DFT results

Calculations on a (110)-oriented surface of tetrataenite (FeNi) (8.7-Å-thick slab) with WC yield a density of states within about 0.2 eV of the Fermi level of 0.844 states/eV per atom, a spin polarisation near the Fermi level of -61.87 % and a largest spin moment on one atom of 2.984 μB.
Calculations on a (11-20)-oriented Hf2PdNi3Al2 surface (P3m1) (6.1-Å-thick slab) with r2SCAN+rVV10 yield a density of states within about 0.2 eV of the Fermi level of 0.800 states/eV per atom.
With PBEsol, we obtain for the (001) surface of Pt2Pd5 (C2/m) (18.2 Å film) a density of states within about 0.2 eV of the Fermi level of 1.915 states/eV per atom.
Calculations on VMoAs4 (Cm) with HSE06 yield a density of states within about 0.2 eV of the Fermi level of 0.328 states/eV per atom.
With PBEsol, we obtain for a slab cut parallel to the (001) plane of copper(II) orthovanadate (film thickness ~12 Å) a density of states within about 0.2 eV of the Fermi level of 0.387 states/eV per atom, a spin polarisation near the Fermi level of -72.85 % and a largest spin moment on one atom of 0.477 μB.
With r²SCAN, we obtain for hcp calcium a density of states within about 0.2 eV of the Fermi level of 1.207 states/eV per atom and a mean Fermi velocity of 4.025 10⁵ m/s.
With TASK, we obtain for the (001) surface of Zr2RhAu6 (C2/m) (12.5 Å film) a density of states within about 0.2 eV of the Fermi level of 0.480 states/eV per atom.
Calculations on TaWMo (I4mm) with WC yield a density of states within about 0.2 eV of the Fermi level of 0.398 states/eV per atom and a mean Fermi velocity of 7.841 10⁵ m/s.
With HISS, we obtain for a (110)-oriented Ca4PdAg surface (P4/mcc) (10.4-Å-thick slab) a density of states within about 0.2 eV of the Fermi level of 0.519 states/eV per atom.
With HSE06, we obtain for a (10-10)-oriented Ca3AuIn3Ge2 surface (P-62m) (12.7-Å-thick slab) a density of states within about 0.2 eV of the Fermi level of 0.256 states/eV per atom.
With HSE06, we obtain for a (11-20)-oriented Pt2NiCuAl6 surface (P3m1) (4.1-Å-thick slab) (remark: doubtful) a density of states within about 0.2 eV of the Fermi level of 0.307 states/eV per atom.
With v2-sregTM, we obtain for the (100) surface of Zr4Ru (I4/m) (11.7 Å film) a density of states within about 0.2 eV of the Fermi level of 1.183 states/eV per atom.
Calculations on a (001)-oriented Pt4NiCu4 surface (I4/mmm) (7.3-Å-thick slab) with r²SCAN yield a density of states within about 0.2 eV of the Fermi level of 0.970 states/eV per atom.
With r2SCAN+D3(BJ), we obtain for a (100)-oriented ScPd6Ga2 surface (C2/m) (7.6-Å-thick slab) a density of states within about 0.2 eV of the Fermi level of 0.481 states/eV per atom.
With r²SCAN, we obtain for a (100)-oriented SrNi2Si2N surface (I4/mmm) (7.6-Å-thick slab) a density of states within about 0.2 eV of the Fermi level of 0.373 states/eV per atom.
Calculations on the (101) surface of Ag3Cu2 (P4/nmm) (11.2 Å film) with r2SCAN+D3(BJ)-ATM yield a density of states within about 0.2 eV of the Fermi level of 0.272 states/eV per atom.
Calculations on the (10-11) surface of MgPt3Ga3 (R-3) (11.0 Å film) with HISS yield a density of states within about 0.2 eV of the Fermi level of 0.248 states/eV per atom.
Calculations on BaAuNiSn2 (P4/nmm) with r2SCAN+rVV10 (remark: doubtful) yield a density of states within about 0.2 eV of the Fermi level of 0.458 states/eV per atom.
With PBEsol, we obtain for a (110)-oriented Rh2Pt3 surface (I4/mmm) (5.8-Å-thick slab) a density of states within about 0.2 eV of the Fermi level of 1.870 states/eV per atom.
With HSEsol, we obtain for a (11-20)-oriented La2SbSe surface (R-3m) (8.9-Å-thick slab) a density of states within about 0.2 eV of the Fermi level of 0.417 states/eV per atom.
Calculations on a (100)-oriented BaAuGe2 surface (Cmcm) (11.8-Å-thick slab) with TM yield a density of states within about 0.2 eV of the Fermi level of 0.565 states/eV per atom.
Calculations on the (11-20) surface of MgV4AlC2 (P-6m2) (7.3 Å film) with r²SCAN yield a density of states within about 0.2 eV of the Fermi level of 0.722 states/eV per atom.
Calculations on a (101)-oriented Nb5Se4 surface (I4/m) (6.4-Å-thick slab) with r²SCAN yield a density of states within about 0.2 eV of the Fermi level of 0.481 states/eV per atom.
Calculations on a (001)-oriented iron surface (Fm-3m) (10.2-Å-thick slab) with r²SCAN yield a density of states within about 0.2 eV of the Fermi level of 0.820 states/eV per atom, a spin polarisation near the Fermi level of -69.09 % and a largest spin moment on one atom of 2.918 μB.
With PBEsol, we obtain for SrRu2GeAs (I4mm) a density of states within about 0.2 eV of the Fermi level of 0.508 states/eV per atom, a shear modulus (Hill average) of 62.61 GPa, a Young's modulus (Hill average) of 154.9 GPa, an elastic constant C11 of 206.1 GPa, an elastic constant C12 of 79.76 GPa and an elastic constant C13 of 58.25 GPa.
Calculations on a (110)-oriented inverse Heusler Fe2CoGe surface (4.0-Å-thick slab) with r2SCAN+rVV10 (remark: doubtful) yield a density of states within about 0.2 eV of the Fermi level of 0.733 states/eV per atom and a spin polarisation near the Fermi level of -27.14 %.
Calculations on the (110) surface of TiMnRh2 (P4/mmm) (8.7 Å film) with LDA yield a density of states within about 0.2 eV of the Fermi level of 0.811 states/eV per atom, a spin polarisation near the Fermi level of 14.56 % and a largest spin moment on one atom of 3.685 μB.
With PBEsol, we obtain for a slab cut parallel to the (110) plane of MnCo2Al (around 10 angstroms thick, outermost aluminum swapped out for tin) a density of states within about 0.2 eV of the Fermi level of 0.853 states/eV per atom, a spin polarisation near the Fermi level of 34.68 % and a largest spin moment on one atom of 2.812 μB.
With r2SCAN+D3(BJ), we obtain for the (100) surface of HfPtPd2 (I4/mmm) (9.9 Å film) a density of states within about 0.2 eV of the Fermi level of 0.346 states/eV per atom.
With MS-B86bl, we obtain for Nb2Co2In (P4/mbm) a density of states within about 0.2 eV of the Fermi level of 0.726 states/eV per atom.
With r2SCAN+SOC, we obtain for a (110)-oriented Sr4Cu2Al3 surface (C2/m) (15.5-Å-thick slab) a density of states within about 0.2 eV of the Fermi level of 0.658 states/eV per atom.
With r²SCAN, we obtain for Rh4CuAl5 (P4/mmm) a density of states within about 0.2 eV of the Fermi level of 0.226 states/eV per atom.